Compound	Space group	Case	Functional	Remark	Result
ThOs2B2 (111)	Fddd, no. 70	-	RPBE	on (111), nearest to B and Th	barrier to splitting gaseous N2 in RPBE 0.69 eV
Sc2Co3Ga (11-20)	P-3m1, no. 164	-	RPBE	on (11−20), nearest to Co and Sc	barrier to splitting gaseous N2 in RPBE 0.06 eV
ScS (01-12)	R3m, no. 160	-	RPBE	on the Sc side of (01−12), next to Sc	barrier to splitting gaseous N2 in RPBE 0.19 eV; barrier to splitting adsorbed N2 in RPBE 1.59 eV; transition-state energy for splitting N2 in RPBE 0.19 eV; energy of N2's fragments side by side in RPBE -2.18 eV
La2PbBi	Cmcm	(010) surface	RPBE	on the La side of (010), next to La and Pb	barrier to splitting gaseous N2 in RPBE 1.07 eV; barrier to splitting adsorbed N2 in RPBE 1.58 eV; transition-state energy for splitting N2 in RPBE 1.07 eV; energy of N2's fragments side by side in RPBE -0.80 eV
Ru2Ir3B3 (0001)	P6_3/mmc, no. 194	-	RPBE	on the first side of (0001), next to Ir	barrier to splitting gaseous N2 in RPBE 2.36 eV; barrier to splitting adsorbed N2 in RPBE 2.67 eV; transition-state energy for splitting N2 in RPBE 2.36 eV; energy of N2's fragments side by side in RPBE 0.90 eV
Ba12Ni2Bi5Te (10-1)	Pm, no. 6	-	RPBE	on the BaNi side of (10−1), next to Ba and Ni	barrier to splitting gaseous N2 in RPBE 0.36 eV; barrier to splitting adsorbed N2 in RPBE 1.07 eV; transition-state energy for splitting N2 in RPBE 0.36 eV; energy of N2's fragments side by side in RPBE -1.36 eV
La2GeSi3	Imm2	(112) surface	RPBE	on the Si side of (112), next to La and Si	barrier to splitting gaseous N2 in RPBE 1.48 eV
NaLa3Tl4	Im-3m	(110) surface	RPBE	on the LaTl side of (110), next to La and Tl	barrier to splitting gaseous N2 in RPBE 0.07 eV
LaNiAl	Pnma	(101) surface	RPBE	on (101), next to La and Ni	barrier to splitting gaseous N2 in RPBE 0.09 eV; barrier to splitting adsorbed N2 in RPBE 0.82 eV; transition-state energy for splitting N2 in RPBE 0.09 eV; energy of N2's fragments side by side in RPBE -0.82 eV